Hf3NbC4 (Pm-3m, no. 221)
functional: DFT (r2SCAN)
volume: 12.1 Å³/atom

Y3Pd2Si3 (Cmcm, no. 63)
functional: r2SCAN, with independent particles
film's extinction coefficient k at 248 nm: 2.08
film's refractive index n at 248 nm: 2.09

BaCaMgP2 (Cmc21)
functional: hybrid DFT (HSE06)
calculated band gap: 1.42 eV

LaNi5In (P63/mmc, no. 194), (0001)-oriented surface
functional: DFT (r2SCAN)
surface energy: 1.46 J/m2

GaVO4 (Cmcm, no. 63), temperature: 300
functional: r2SCAN+U
lattice thermal conductivity in its best direction at 300 K by the Boltzmann equation in r2SCAN+U: 15.19 W/(m K)
mean lattice thermal conductivity with one isotope of each element at 300 K by the Boltzmann equation in r2SCAN+U: 12.75 W/(m K)
share of the heat-carrying phonons' scattering that is by four-phonon collisions at 300 K by the Boltzmann equation in r2SCAN+U: 3.6 %
free path beyond which half of the heat is carried at 300 K by the Boltzmann equation in r2SCAN+U: 54.7 nm
lattice thermal conductivity along a at 300 K by the Boltzmann equation in r2SCAN+U: 15.19 W/(m K)
lattice thermal conductivity along b at 300 K by the Boltzmann equation in r2SCAN+U: 11.80 W/(m K)

LiInGe2O6 (C2/c), (22-1) surface
functional: r2SCAN+rVV10
surface energy: 1.10 J/m2

Nd4NiMn3O12 (P-1)
functional: r2SCAN+U
density: 7.04 g/cm³
energy above competing phases: 3 meV/atom

MgHfB4 (P6/mmm, no. 191)
functional: phonons alone in r2SCAN, at 300 K
mean free path of electrons at 300 K in r2SCAN: 28.3 nm

CaMg4Cu2 (P42/mnm)
functional: DFT (r2SCAN)
product of λ and the phonons' mean square energy in r2SCAN, with any correction for spin-orbit coupling: 89 meV²
logarithmic mean energy of the phonons that couple in r2SCAN, with any correction for spin-orbit coupling: 14.0 meV

GeTe2 (P-3m1)
functional: r2SCAN+D4
spin polarisation of the current, negative for the minority spin: 0.00 %
root-mean-square Fermi velocity: 11.66 10⁵ m/s
plasma frequency along a: 7.66 eV
plasma frequency along b: 7.66 eV
plasma frequency along c: 8.90 eV
lowest plasma frequency of any direction: 7.66 eV

Bi4SnTe7 (P-3m1, no. 164)
functional: r2SCAN+rVV10
density: 7.42 g/cm³
energy above competing phases: 1 meV/atom
cohesive energy: 2.87 eV/atom

Sr2BiTaO6 (C2/m, no. 12)
functional: MPB, on r2SCAN with the gap of HSE06
least pitch of two waveguides at 450 nm: 615 nm